DFT results

compound  case  functional  remark  result
Ru(acac)3* → Ru(acac)2* + acac* on Ru(0001)  acac: acetylacetonate  r2SCAN+rVV10//rev-vdW-DF2  the same calculation in rev-vdW-DF2 missed its lab check; DFT didn't follow the whole path  transition-state energy relative to the gas-phase reactant -3.43 eV
the reaction MoO2Cl2* → MoOCl2* + O* on Mo(110) precovered with 6.2 O per nm²  1.12 nm² cell  rev-vdW-DF2  this method missed its lab check on clean surfaces' barriers; the layer rearranges into a higher form than its reference, and a lower one may exist  transition-state energy relative to the gas-phase reactant -3.24 eV; transition-state destabilization relative to the clean surface, both energies referenced to the gas (positive = less stable) 1.46 eV
conversion of one adsorbed N<sub>2</sub>H<sub>4</sub> to 2 adsorbed NH<sub>2</sub> species on the rhodium (111) surface precovered by NH at an areal density of 7.9 per nm²  slab cell with a surface area of 1.01 nm²  RPBE//rev-vdW-DF2  the barrier may be too high, as the path starts above the reactants' lowest state; the layer rearranges into a higher form than its reference, and a lower one may exist; any barrier to entering the layer is left out  transition-state energy relative to the gas-phase reactant 1.58 eV